First-principles data

According to r²SCAN, aluminum incorporated on the cobalt sublattice (Al<sub>Co</sub>) in C15 TiCo<sub>2</sub> (Fd-3m) (1 of 16 replaced) has a D(E) averaged from about 0.4 eV below to about 0.4 eV above E<sub>F</sub> of 1.302 states/eV per atom.

At the r²SCAN level, the trigonal Ni<sub>3</sub>Au<sub>2</sub>CuSn<sub>6</sub>(11-20) surface (P-31m) (slab thickness = 7.0 Å) shows a D(E) averaged from about 0.2 eV below to about 0.2 eV above E<sub>F</sub> of 0.530 states/eV per atom.

At the WC level, the tetragonal Ta<sub>2</sub>WMo(110) surface (P4/mmm) (slab thickness = 6.8 Å) shows a D(E) averaged from about 0.2 eV below to about 0.2 eV above E<sub>F</sub> of 1.024 states/eV per atom.

At the MS0 level, orthorhombic Nb<sub>3</sub>B<sub>4</sub> (Immm) shows a D(E) averaged from about 0.2 eV below to about 0.2 eV above E<sub>F</sub> of 0.289 states/eV per atom.

At the HSE06+D3(BJ) level, a neutral Y vacancy in Y2CI2 (P-3m1) (45-atom cell, from the pure elements) (remark: doubtful: it includes the strain energy of another functional's geometry) shows a defect formation enthalpy ΔH<sub>f</sub> of 7.26 eV.

At the GGA-PBEsol level, cubic PuGe<sub>3</sub> (Pm-3m) (remark: not the ground state) shows a D(E) averaged from about 0.4 eV below to about 0.4 eV above E<sub>F</sub> of 1.473 states/eV per atom, a spin polarisation near the Fermi level of 59.88 % and a largest atomic spin magnetic moment of 4.562 Bohr magnetons.

At the PBEsol+DMFT level, the tetragonal LaRhAsF(101) surface (P4/nmm) (slab thickness = 10.9 Å) shows a maximum long-time d-shell magnetic moment in the paramagnetic phase of 0.069 Bohr magnetons, a max. instantaneous d moment of 1.216 Bohr magnetons and a quasiparticle mass enhancement factor m*/m<sub>b</sub> of 1.065.

At the PET-OMat-S (machine-learned potential) level, Ta4Pt4Al3In (P-43m) shows a compression modulus of 169 GPa.

According to HSE, a neutral In interstitial in InGaAl3P5 (Cm) (30-atom cell) has a computed widest gap in the density of states around E<sub>F</sub> of 0.451 eV and a computed occupied-unoccupied gap of 0.000 eV.

According to OFR2, selenium incorporated on the phosphorus sublattice (Se<sub>P</sub>) (9-fold site) in hexagonal CaRu<sub>6</sub>P<sub>4</sub> (P-6m2) (1 of 12 replaced) has a D(E) averaged from about 0.4 eV below to about 0.4 eV above E<sub>F</sub> of 0.552 states/eV per atom.

At the SCAN level, silicon incorporated on the gallium sublattice (Si<sub>Ga</sub>) in theta-CuGa<sub>2</sub> (dopant: Si, 25%) shows a D(E) averaged from about 0.4 eV below to about 0.4 eV above E<sub>F</sub> of 0.236 states/eV per atom.

At the r2SCAN+D3(BJ) level, monoclinic HfZrS<sub>2</sub>Se<sub>2</sub> (C2/m) shows an a-axis length of 25.10 Å, a lattice parameter b of 3.714 Å, a cell length c of 6.418 Å, a mass per unit volume of 5.645 g cm⁻³, an average nearest-neighbour interatomic distance of 2.584 Å and a β (conventional cell) of 104.7 deg.

According to mTASK, rhombohedral KNaSr<sub>2</sub>Br<sub>6</sub> (R3) has a m<sub>e</sub>* of 1.62 m0.

At the r²SCAN level, the tetragonal Li<sub>2</sub>SrSnSe<sub>4</sub>(100) surface (I-42m) (slab thickness = 7.0 Å) shows a conduction band minimum below the vacuum level of 3.94 eV.

At the GGA-PBEsol level, trigonal Hf<sub>6</sub>BGe<sub>2</sub> (P31m) shows a D(E) averaged from about 0.4 eV below to about 0.4 eV above E<sub>F</sub> of 0.697 states/eV per atom.

According to SOGGA, tetragonal Mn<sub>4</sub>CoNiAl<sub>2</sub> (P-4m2) (remark: doubtful) has a magnetic moment per atom of 0.46 Bohr magnetons per atom.